Simulation summary

Mn2PdNi9 (space group P4/mmm, #123); r2SCAN (remark: doubtful: it includes the strain energy of another functional's geometry); ΔH_f: -0.12 eV atom⁻¹
MnFeAl4 (space group P4/mmm); SevenNet-l3i5 (machine-learned potential); ΔH_f: -0.34 eV atom⁻¹
W4SnS10 (space group Cm, #8); r2SCAN+rVV10 (remark: doubtful: it includes the strain energy of another functional's geometry); ΔH_f: -0.76 eV atom⁻¹
Ge2Bi2Se5 (space group P-3m1, #164); rSCAN (remark: doubtful: it includes the strain energy of another functional's geometry); ΔH_f: -0.30 eV atom⁻¹